DFT results

According to optPBE-vdW, AuNbTa (space group P4/nmm) (remark: doubtful: it includes the strain energy of another functional's geometry) has a formation energy referenced to the P4/nmm phases of Nb<sub>2</sub>Au and Ta<sub>2</sub>Au of 0.146 meV/atom.